Crystal, Space group, Functional, Photon energy at which the direct absorption coefficient reaches 1 μm⁻¹ [eV], Computed onset energy in excess of the band gap E_g [eV], Photon energy at which the direct absorption coefficient reaches 10 μm⁻¹ [eV], α at 589 nm (direct transitions only) [per μm], Photovoltaic efficiency limit of a 0.5 μm film from direct optical transitions [%]
BaAg2SiF8, P2/m, r2SCAN shifted to the HSE06 gap, 5.83, 1.62, 7.70, 0.00, 0.0